{"compound": "Rb₂CdCl₃F", "space_group": "Immm, No. 71", "method": "r2SCAN+rVV10", "n-type DOS effective mass [m_0]": 0.48, "effective density of states for electrons at T = 300 K [cm^-3]": 8.3e+18, "energy separation between the two lowest conduction bands [eV]": 2.11, "effective mass (holes) [m_0]": 1.7, "hole density-of-states effective mass [m_0]": 4.2, "N_v at 300 K [cm^-3]": 2.1e+20}
{"compound": "Ca₂ScGaS₅", "space_group": "Cmc2₁, No. 36", "method": "r²SCAN", "n-type DOS effective mass [m_0]": 0.78, "effective density of states for electrons at T = 300 K [cm^-3]": 1.7e+19, "energy separation between the two lowest conduction bands [eV]": 0.35, "effective mass (holes) [m_0]": 1.2, "hole density-of-states effective mass [m_0]": 1.2, "N_v at 300 K [cm^-3]": 3.2e+19}
{"compound": "CuPtRhS₄", "space_group": "Imma, No. 74", "method": "r²SCAN", "n-type DOS effective mass [m_0]": 1.3, "effective density of states for electrons at T = 300 K [cm^-3]": 3.5e+19, "energy separation between the two lowest conduction bands [eV]": 0.00, "effective mass (holes) [m_0]": 2.1, "hole density-of-states effective mass [m_0]": 10, "N_v at 300 K [cm^-3]": 8.2e+20}
{"compound": "SnP₄O₁₂", "space_group": "C2/c, No. 15", "method": "r²SCAN", "n-type DOS effective mass [m_0]": 0.84, "effective density of states for electrons at T = 300 K [cm^-3]": 1.9e+19, "energy separation between the two lowest conduction bands [eV]": 0.59, "effective mass (holes) [m_0]": 14, "hole density-of-states effective mass [m_0]": 16, "N_v at 300 K [cm^-3]": 1.6e+21}
{"compound": "FeOsO₄", "space_group": "I4₁md, No. 109", "method": "r2SCAN+U", "n-type DOS effective mass [m_0]": 3.8, "effective density of states for electrons at T = 300 K [cm^-3]": 1.8e+20, "gap to the next-higher conduction band in the same spin channel [eV]": 0.36, "effective mass (holes) [m_0]": 1.2, "hole density-of-states effective mass [m_0]": 1.3, "N_v at 300 K [cm^-3]": 3.7e+19}
{"compound": "ZrTiO4", "space_group": "Cmmm", "method": "r²SCAN", "n-type DOS effective mass [m_0]": 1.9, "effective density of states for electrons at T = 300 K [cm^-3]": 6.8e+19, "energy separation between the two lowest conduction bands [eV]": 0.33, "effective mass (holes) [m_0]": 1.9, "hole density-of-states effective mass [m_0]": 2.0, "N_v at 300 K [cm^-3]": 6.9e+19}
{"compound": "C₈H₁₂CdCl₂N₆O₆", "space_group": "P1̄, No. 2", "method": "r2SCAN+rVV10", "n-type DOS effective mass [m_0]": 12, "effective density of states for electrons at T = 300 K [cm^-3]": 1.1e+21, "energy separation between the two lowest conduction bands [eV]": 0.00, "effective mass (holes) [m_0]": 8.4, "hole density-of-states effective mass [m_0]": 11, "N_v at 300 K [cm^-3]": 9.4e+20}
{"compound": "BaTiS₃", "space_group": "P2₁/m, No. 11", "method": "r2SCAN+rVV10", "n-type DOS effective mass [m_0]": 2.3, "effective density of states for electrons at T = 300 K [cm^-3]": 8.9e+19, "energy separation between the two lowest conduction bands [eV]": 0.54, "effective mass (holes) [m_0]": 0.78, "hole density-of-states effective mass [m_0]": 1.5, "N_v at 300 K [cm^-3]": 4.6e+19}
{"compound": "Tb2GeB2O8", "space_group": "Pbcn", "method": "r²SCAN", "n-type DOS effective mass [m_0]": 0.69, "effective density of states for electrons at T = 300 K [cm^-3]": 1.4e+19, "energy separation between the two lowest conduction bands [eV]": 0.18, "effective mass (holes) [m_0]": 4.7, "hole density-of-states effective mass [m_0]": 7.6, "N_v at 300 K [cm^-3]": 5.3e+20}
{"compound": "BaGeIrO₆", "space_group": "P312, No. 149", "method": "r²SCAN", "n-type DOS effective mass [m_0]": 1.8, "effective density of states for electrons at T = 300 K [cm^-3]": 6.3e+19, "gap to the next-higher conduction band in the same spin channel [eV]": 0.52, "effective mass (holes) [m_0]": 8.8, "hole density-of-states effective mass [m_0]": 8.3, "N_v at 300 K [cm^-3]": 6e+20}
{"compound": "LaCe₂O₄Br", "space_group": "P2/m, No. 10", "method": "r2SCAN+U", "n-type DOS effective mass [m_0]": 0.40, "effective density of states for electrons at T = 300 K [cm^-3]": 6.4e+18, "gap to the next-higher conduction band in the same spin channel [eV]": 0.65, "energy distance to the bottom of the conduction band of opposite spin [eV]": 0.19, "effective mass (holes) [m_0]": 21, "hole density-of-states effective mass [m_0]": 11}
{"compound": "K₂U(PO₄)₂", "space_group": "P3̄, No. 147", "method": "r2SCAN+U", "n-type DOS effective mass [m_0]": 12, "effective density of states for electrons at T = 300 K [cm^-3]": 1e+21, "gap to the next-higher conduction band in the same spin channel [eV]": 0.00, "energy distance to the bottom of the conduction band of opposite spin [eV]": 0.79, "hole density-of-states effective mass [m_0]": 30, "N_v at 300 K [cm^-3]": 4.1e+21}
{"compound": "KSbTeSe", "space_group": "P3m1, No. 156", "method": "r2SCAN+rVV10", "n-type DOS effective mass [m_0]": 0.24, "effective density of states for electrons at T = 300 K [cm^-3]": 2.9e+18, "energy separation between the two lowest conduction bands [eV]": 0.91, "effective mass (holes) [m_0]": 0.86, "hole density-of-states effective mass [m_0]": 4.0, "N_v at 300 K [cm^-3]": 2e+20}
{"compound": "Ca₃GeO₄Cl₂", "space_group": "Pnma, No. 62", "method": "r²SCAN", "n-type DOS effective mass [m_0]": 0.46, "effective density of states for electrons at T = 300 K [cm^-3]": 7.9e+18, "energy separation between the two lowest conduction bands [eV]": 0.90, "effective mass (holes) [m_0]": 2.4, "hole density-of-states effective mass [m_0]": 2.2, "N_v at 300 K [cm^-3]": 8.4e+19}
{"compound": "Cs2Al2As2O7", "space_group": "Imm2", "method": "r²SCAN", "n-type DOS effective mass [m_0]": 1.6, "effective density of states for electrons at T = 300 K [cm^-3]": 5.2e+19, "energy separation between the two lowest conduction bands [eV]": 0.99, "effective mass (holes) [m_0]": 4.7, "hole density-of-states effective mass [m_0]": 9.6, "N_v at 300 K [cm^-3]": 7.5e+20}
{"compound": "Tl₃PmTb₂S₆", "space_group": "C2/m, No. 12", "method": "r2SCAN+rVV10", "n-type DOS effective mass [m_0]": 4.0, "effective density of states for electrons at T = 300 K [cm^-3]": 2e+20, "energy separation between the two lowest conduction bands [eV]": 0.01, "effective mass (holes) [m_0]": 0.36, "hole density-of-states effective mass [m_0]": 0.39, "N_v at 300 K [cm^-3]": 6e+18}